triclinic C15H15Br2Cu2N3O3 [P-1]
functional: r2SCAN+rVV10 shifted to the HSE06 gap
refractive index at 589 nm (at 6° from a): 1.75
refractive index at 589 nm (at 21° from c): 1.99
refractive index at 589 nm (at 16° from b): 2.37

Eu2B5O9Br [Pnn2]
functional: r2SCAN shifted to the HSE06 gap
refractive index at 589 nm (along a): 1.73
refractive index at 589 nm (along b): 1.74
refractive index at 589 nm (along c): 1.71

tetragonal Ba2Br2MgS2 [I4/mmm]
functional: r2SCAN+rVV10 shifted to the HSE06 gap
refractive index at 589 nm (across c): 2.08
refractive index at 589 nm (along c): 2.10

triclinic C36H22F10 [P-1]
functional: r2SCAN+rVV10 shifted to the HSE06 gap
refractive index at 589 nm (at 44° from b): 1.52
refractive index at 589 nm (at 47° from b): 1.94
refractive index at 589 nm (at 43° from a): 4.58

monoclinic CaInNbO5 [C2/c]
functional: r2SCAN shifted to the HSE06 gap
refractive index at 589 nm (nearly perpendicular to the bc plane): 2.00
refractive index at 589 nm (along b): 2.01
refractive index at 589 nm (at 3° from c): 2.04

2H-CuO2Y
functional: r2SCAN shifted to the HSE06 gap
refractive index at 589 nm (across c): 2.20
refractive index at 589 nm (along c): 2.01

TlCaTmBr6 [P-31c]
functional: r2SCAN+rVV10 shifted to the HSE06 gap
refractive index at 589 nm (across c): 1.92
refractive index at 589 nm (along c): 1.91

orthorhombic BeO3Sr2 [Cmce]
functional: r2SCAN shifted to the HSE06 gap
refractive index at 589 nm (along a): 1.81
refractive index at 589 nm (along b): 1.85
refractive index at 589 nm (along c): 1.84

tetragonal ordered Mg0.8Cd0.2S [I-4m2]
functional: r2SCAN shifted to the HSE06 gap
refractive index at 589 nm (across c): 2.09
refractive index at 589 nm (along c): 2.10

TlPbFeF6 [P3]
functional: r2SCAN+U shifted to the HSE06 gap
refractive index at 589 nm (across c): 1.82
refractive index at 589 nm (along c): 1.78

triclinic C11H12O5 [P1]
functional: r2SCAN+rVV10 shifted to the HSE06 gap
refractive index at 589 nm (at 49° from a): 1.53
refractive index at 589 nm (at 38° from c): 1.83
refractive index at 589 nm (at 51° from a): 1.86

tetragonal O4Sn2Ti [P42/mbc]
functional: r2SCAN shifted to the HSE06 gap
refractive index at 589 nm (across c): 2.68
refractive index at 589 nm (along c): 2.71

K3MgBr5 [I4/mcm]
functional: r2SCAN+rVV10 shifted to the HSE06 gap
refractive index at 589 nm (across c): 1.71
refractive index at 589 nm (along c): 1.72

monoclinic ErSc2Te6Tl3 [C2/m]
functional: r2SCAN+rVV10 shifted to the HSE06 gap
refractive index at 589 nm (perpendicular to the ab plane): 3.82
refractive index at 589 nm (along b): 3.91
refractive index at 589 nm (along a): 3.91

Ag3AsS4 [I-42m]
functional: r2SCAN shifted to the HSE06 gap
refractive index at 589 nm (across c): 3.12
refractive index at 589 nm (along c): 3.22

tetragonal AuClCsI2 [I4/mmm]
functional: r2SCAN+rVV10 shifted to the HSE06 gap
refractive index at 589 nm (across c): 0.91
refractive index at 589 nm (along c): 2.17